| Formula | Space group | Case | Theory | Density of states within about 0.4 eV of the Fermi level [states/eV per atom] | Spin polarisation near the Fermi level [%] | Net spin moment of the cell [μB] | Largest spin moment on one atom [μB] |
|---|---|---|---|---|---|---|---|
| MgHfFe4 | No. 216 | Mn-on-Fe substitution (Mn_{Fe}), 1 in 16 | r2SCAN | 0.770 | -46.92 | 34.63 | 3.279 |